Simulation summary

[PBEsol on r2SCAN+rVV10 geometries] unsupported (100) nanosheet of 7 cation layers taken from cubic rock-salt MgO (Fm-3m), 3×3 lateral cell (79 Å²), no adsorbates, 1 substitutional Sr at Mg sites, dopants in cation layer 1 from the surface (remark: the same calculation in r2SCAN+rVV10 missed its lab check): Sr segregation energy relative to the central layer of the film, negative for favorable segregation = -2.424 eV per Sr